[r2SCAN+rVV10] rhombohedral Zn₂P₂S₆ (No. 148), at 300 K: frequency below which heat is carried (50%) = 38 cm-1, frequency below which heat is carried (90%) = 119 cm-1
[r2SCAN+U] trigonal TiMn₂Sr₃O₉ (No. 164), at 600 K: frequency below which heat is carried (50%) = 108 cm-1, frequency below which heat is carried (90%) = 370 cm-1
[DFT-r2SCAN] Ba4PtO6 (R-3c), at 300 K: frequency below which heat is carried (50%) = 46 cm-1, frequency below which heat is carried (90%) = 151 cm-1
[DFT-r2SCAN] tetragonal BeCu₂SiS₄ (No. 121), at 300 K: frequency below which heat is carried (50%) = 49 cm-1, frequency below which heat is carried (90%) = 160 cm-1